Formula & Symmetry & Method & Transverse speed of sound in a polycrystal [km/s] & Elastic Debye temperature [K] \\
\hline
MgIn$_{3}$Ga$_{2}$O$_{8}$ & Imm2, orthorhombic & MACE-MPA-0 (machine-learned potential) & 3.042 & 435.2 \\
ScInN$_{2}$ & Pmmn, orthorhombic & GGA-PBEsol & 4.173 & 604.7 \\